DFT results

crystal; system; theory; remark; result
ZnO (wurtzite), Si content 2.08% of cation sites, compensating cation vacancies 2.08% of cation sites; stress-free, one quasi-random Zn46SiO48 cell; hybrid DFT (HSE06); the same calculation in r2SCAN+rVV10 missed its lab check; "optical permittivity perpendicular to c 3.65; optical permittivity along c 3.71"
Al3Y (amorphous); melt-quenched, atoms at rest; LDA + Kubo-Greenwood on PBEsol geometries; "the same calculation in r2SCAN missed its lab check on glasses; a learned potential made the glass"; residual resistivity 127 μΩ cm
bare Mo(110); etch step Cl2(g) → 2 Cl (each on 3 Mo) (Cl2 breaking its Cl-Cl bond), 1.12 nm² cell; RPBE//r2SCAN+rVV10; not checked against measurements; reaction energy (from the separated reactants to the product) -5.11 eV
the reaction RhF6* → RhF5* + F* on Al/Rh-terminated RhAl(110) precovered with 11.9 H per nm²; 1.01 nm² cell; rev-vdW-DF2; "this method missed its lab check on clean surfaces' barriers; only an estimate, as no saddle converged; a reactant or product has no intact minimum"; energy of the transition state relative to the gas-phase reactant -6.70 eV
surface reaction AlH_ad → Al_ad + H_ad on the Al termination of RuAl(100); -; harmonic transition-state theory on r2SCAN+rVV10//rev-vdW-DF2; the same calculation in rev-vdW-DF2 missed its lab check on barriers; "log10 of the forward rate constant in s⁻¹ (200 °C) 2.8; log10 of the forward rate constant in s⁻¹ (300 °C) 4.5; log10 of the forward rate constant in s⁻¹ (400 °C) 5.7; log10 of the backward rate constant in s⁻¹ (300 °C, per site at unit coverages) 8.9"
low-density amorphous structure of InGaZnO4 at 5.53 grams per cubic centimetre; O atom (bonded to 2 In and 1 Zn at 1.97 to 2.07 Å), defect-free, quenched sample 6; LAK on r2SCAN geometries; "such values missed their lab check; a learned potential made the glass"; quadrupole coupling C_Q of ¹⁷O 4.32 MHz
the gas-phase ion-pair formation e⁻ + Hf(SiMe3)Cl3 → HfCl3⁻ + SiMe3⁺ + e⁻; -; B2GP-PLYP-D3(BJ)//ωB97X-D3(BJ); not checked against measurements; thermochemical threshold energy at 0 K 7.63 eV
amorphous WO3 slab with a surface OH density of 4.1 per nm², modeling the native oxide on tungsten; dimethylbis(methylcyclopentadienyl)hafnium adsorbed, 1.46 nm² cell, gas at 10 Pa; transition-state theory on HSE06-D3(BJ)//r2SCAN+rVV10; "not checked against measurements; one patch of a glass that a learned potential made"; log10 of the equilibrium fractional coverage by the intact molecule, ignoring reactions (250 °C) -5.6